First-principles data

| formula | system | functional | remark | result |
|---|---|---|---|---|
| RP Sr3Ti2O7 | single-domain I4/mmm phase at 0 K, (001) thin film with +0.5% in-plane biaxial strain, axes as in the undistorted RP cell, a ≤ b, strain held fixed | DFT (LDA) | the same calculation in r2SCAN+rVV10 missed its lab check | mean static dielectric constant ε_0 130; total (electronic + ionic) out-of-plane dielectric constant 25.9; static κ along the a axis 181; total (electronic + ionic) dielectric constant along b 181; static permittivity ε_c 25.9 |
| Gd-Ta co-doped m-HfO2 (P21/c), 3.12 cat% Gd and 3.12 cat% Ta | unstressed, disorder represented by a single Hf30GdTaO64 quasirandom cell | DFT (LDA) | - | ε_r^S (static, mean) 17.8; smallest principal static relative permittivity, strain-clamped 14.4; intermediate principal static dielectric constant at constant strain 18.5; ε_max^S (static, largest principal value) 20.5 |